Compound & Case & Functional & Remark & Result \\
\hline
SiH2I2 adsorbed on Si-terminated TaSi2(10-12) precovered with 15.7 F per nm² & 1.53 nm² cell & optB88-vdW//rev-vdW-DF2 & the same calculation in rev-vdW-DF2 missed its lab check on clean surfaces; the surface itself rearranges; it may split as it lands; the layer has a lower arrangement that the search missed; the search may have missed a lower arrangement of the layer; may include a further rebuilding of the surface & adsorption energy (negative if bound) -0.71 eV \\
Si$_{2}$H$_{6}$(ads) on F-precovered Rh(111) with an F areal density of 11.9 × 10^14 cm⁻² & slab cell with a surface area of 1.01 nm² & rev-vdW-DF2 & this method missed its lab check on clean surfaces; an adsorbed state may be short-lived; it may split as it lands & adsorption energy (negative if bound) -1.01 eV \\
Co(C5H7O2)3 adsorbed on the (0001) facet of Co & acac: acetylacetonate & r2SCAN+rVV10//rev-vdW-DF2 & the same calculation in rev-vdW-DF2 missed its lab check; its magnetic state may differ from rev-vdW-DF2's & adsorption energy (negative if bound) -3.41 eV; formation energy (against Co(s), CH4(g), H2O(g) and H2(g)) 14.27 eV \\
Ru(C6H6)(chd) adsorbed on Al-terminated RuAl(100) precovered with 1.2 chd per nm² & 1.61 nm² cell, chd: 1,3-cyclohexadiene & optB88-vdW//rev-vdW-DF2 & the same calculation in rev-vdW-DF2 missed its lab check on clean surfaces & adsorption energy (negative if bound) -0.94 eV; change in adsorption energy from the clean surface (positive if weaker) -0.19 eV \\
CoCp2 adsorbed on Si(111), with one Cl on each top Si atom & intact molecule, surface coverage 0.87 nm^-2 & RPBE-D3//r2SCAN+rVV10 & not checked against measurements; the gap nearly closes, so it's sensitive to the cell and method & adsorption energy (negative if bound) -0.85 eV \\
WCl5 adsorbed on hydroxylated monoclinic HfO2(001), with 7.6 bridging OH per nm² & coverage 0.95 per nm², intact & r2SCAN+rVV10 & not checked against measurements; a bond of the surface opens & adsorption energy (negative if bound) -2.76 eV \\
HBr adsorbed on GaN(10-10), with one F on each top Ga and one H on each top N & coverage 1.01 per nm², intact & HSE06-D3//r2SCAN+rVV10 & not checked against measurements & adsorption energy (negative if bound) -0.51 eV \\
Hf(NMe2)4 adsorbed on GaAs(100)-(2×2), ending in As dimers with one H each & intact molecule, surface coverage 0.78 nm^-2 & HSE06-D3//r2SCAN+rVV10 & not checked against measurements & adsorption energy (negative if bound) -1.16 eV \\
Rh(CH2CHCH2)(CO)2 adsorbed on Si-terminated MnP-type RhSi(011) (axes b < a < c) precovered with 12.6 Si per nm² & 1.58 nm² cell & rev-vdW-DF2 & this method missed its lab check on clean surfaces; an adsorbed state may be short-lived; the search may have missed a lower arrangement of the layer & adsorption energy (negative if bound) -1.91 eV; change in adsorption energy from the clean surface (positive if weaker) 0.91 eV \\
Hf(NMe2)4 adsorbed on AlN(0001), with OH on three in four of the top Al atoms and H2O on the rest & intact molecule, surface coverage 1.00 nm^-2 & RPBE-D3//r2SCAN+rVV10 & not checked against measurements; the slab has an unscreened polarization field; the surface is metastable, as it has a lower form; at best metastable, as a reacted form is lower in r2SCAN+rVV10 & adsorption energy (negative if bound) -0.96 eV \\
O3 adsorbed on α-cristobalite SiO2(101) with 4.9 OCH3 per nm² & coverage 0.61 per nm², intact & HSE06-D3//r2SCAN+rVV10 & not checked against measurements; at best metastable, as a reacted form is lower in r2SCAN+rVV10 & adsorption energy (negative if bound) -0.04 eV \\
SiH3CH3 adsorbed on Ni-terminated δ-Ni2Si(100) (axes b < a < c) precovered with 5.7 Cl per nm² & 1.05 nm² cell & rev-vdW-DF2 & this method missed its lab check on clean surfaces & adsorption energy (negative if bound) -1.48 eV \\